DFT results

Ta-substituted 2H-MoS2 (P63/mmc, 3.12% of Mo replaced, N_Ta = 5.8×10²⁰ cm⁻³), bulk layered crystal, periodic array of neutral dopants, at the undoped r2SCAN+rVV10 lattice, no spin-orbit coupling by TASK on r2SCAN+rVV10 geometries (remark: not checked against measurements) -> energy of the conduction valley at K relative to the valley between Γ and K (undoped host) -0.072 eV, change on doping in the energy of the conduction valley at K relative to the valley between Γ and K 0.014 eV